Simulation summary

Heusler ErPd2In
functional: PBEsol+DMFT
largest persistent d-electron local moment in the paramagnet: 0.000 μB
max. instantaneous d moment: 0.729 μB

tetragonal CoPdZn2(1 1 0) (space group P4/mmm), 4.1 Å slab
functional: PBEsol+DMFT
largest persistent d-electron local moment in the paramagnet: 1.097 μB
max. instantaneous d moment: 1.616 μB
mass enhancement factor: 3.436

cubic TiCrMnAl(1 1 0) (space group F-43m), 4.2 Å slab
functional: PBEsol+DMFT
largest persistent d-electron local moment in the paramagnet: 3.404 μB
max. instantaneous d moment: 3.691 μB

rhombohedral NiAgCu2(11-20) (space group R3m), 3.9 Å slab
functional: PBEsol+DMFT
largest persistent d-electron local moment in the paramagnet: 0.661 μB
max. instantaneous d moment: 1.018 μB
mass enhancement factor: 2.850

TiTaW2 (space group Imm2)
functional: PBEsol+DMFT
largest persistent d-electron local moment in the paramagnet: 0.123 μB
max. instantaneous d moment: 1.589 μB
mass enhancement factor: 1.047

tetragonal ZrNbMn2(1 1 0) (space group P4/mmm), 4.3 Å slab
functional: PBEsol+DMFT
largest persistent d-electron local moment in the paramagnet: 1.327 μB
max. instantaneous d moment: 2.377 μB
mass enhancement factor: 2.305

cubic TaNi4Cu (space group F-43m)
functional: PBEsol+DMFT
largest persistent d-electron local moment in the paramagnet: 0.078 μB
max. instantaneous d moment: 1.020 μB

tetragonal Ti3Nb2 (space group I4/mmm), neutral H interstitial defect, 25 atoms per supercell
functional: PBEsol+DMFT
largest persistent d-electron local moment in the paramagnet: 0.222 μB
max. instantaneous d moment: 1.772 μB

orthorhombic CsKNiCl5 (space group Imm2)
functional: PBEsol+DMFT
largest persistent d-electron local moment in the paramagnet: 1.032 μB
max. instantaneous d moment: 1.386 μB

Zn3V2O8 (space group Cmce)
functional: PBEsol+DMFT
largest persistent d-electron local moment in the paramagnet: 0.000 μB
max. instantaneous d moment: 1.478 μB

β-Al2TiO5 (space group Cmcm), Cr replacing Al, 8.33% Cr substitution
functional: PBEsol+DMFT
largest persistent d-electron local moment in the paramagnet: 2.894 μB
max. instantaneous d moment: 3.048 μB

orthorhombic FeCuSb2Te2 (space group Pmc21)
functional: PBEsol+DMFT
remark: not the ground state
largest persistent d-electron local moment in the paramagnet: 2.531 μB
max. instantaneous d moment: 2.680 μB